Calculated properties

HfSSe3Ti [Pm] | r2SCAN (remark: doubtful: it includes the strain energy of another functional's geometry) | enthalpy of formation -1.47 eV atom⁻¹